| formula | system | functional | remark | result |
|---|---|---|---|---|
| amorphous InGaZnO₄ cooled from the melt at 270 K/ps | O atom (bonded to 2 Ga and 1 Zn at 1.83 to 1.92 Å), quenched sample no. 8, free of defects | DFT (r2SCAN) | such values missed their lab check; a learned potential made the glass | quadrupole coupling C_Q of ¹⁷O 4.61 MHz; field-gradient asymmetry η 0.14 |
| amorphous phase of In-Ga-Zn-O with 2:1:1 cation stoichiometry | O atom (bonded to 1 In, 1 Ga and 1 Zn; to 2 In and 1 Ga without the defect; 3.81 Å from the defect) at an O vacancy holding one H (charge -1; as H on metal; the missing O was bonded to 3 In and 1 Zn; nearest metals Zn at 1.8 Å, In at 2.2 Å, In at 2.7 Å, In at 2.8 Å and In at 3.4 Å) | HSE06 on r2SCAN geometries | such values missed their lab check; a learned potential made the glass; it may ionize in a larger cell; metals trap two of the electrons, and in HSE06 such forms are almost never as stable as charge +1; the sign means little, as η is near 1 | quadrupole coupling C_Q of ¹⁷O -3.66 MHz |
| amorphous phase of In-Ga-Zn-O with 3:1:2 cation stoichiometry | O atom (bonded to 2 In and 2 Zn; 1.90 Å from the defect) at interstitial H (charge -1; as a hydroxyl; nearest metals Zn at 2.3 Å, Zn at 2.5 Å, In at 2.6 Å, In at 2.6 Å and In at 2.9 Å) | HSE06 on r2SCAN geometries | such values missed their lab check; a learned potential made the glass; it may ionize in a larger cell; metals trap two of the electrons, and in HSE06 such forms are almost never as stable as charge +1 | quadrupole coupling C_Q of ¹⁷O -2.24 MHz |
| amorphous In-Ga-Zn oxide (In:Ga:Zn = 4:2:3) | O atom (bonded to 2 In, 1 Ga and 1 Zn; 3.95 Å from the defect) at interstitial H (charge -1; as a hydroxyl; nearest metals Zn at 2.3 Å, Zn at 2.3 Å, Zn at 2.5 Å, In at 2.7 Å and In at 3.1 Å) | LAK on r2SCAN geometries | such values missed their lab check; a learned potential made the glass; it may ionize in a larger cell; metals trap two of the electrons, and in HSE06 such forms are almost never as stable as charge +1 | quadrupole coupling C_Q of ¹⁷O 2.69 MHz |